1. TlCeSiS₄ (P1̄, #2): r2SCAN+rVV10 shifted to the HSE06 gap onset of direct absorption at 1 per μm 3.38 eV, calculated onset above band gap 0.06 eV, onset of direct absorption at 10 per μm 5.60 eV, direct absorption at 589 nm 0.00 per μm, efficiency of an ideal solar cell 0.5 μm thick by direct absorption 0.6 %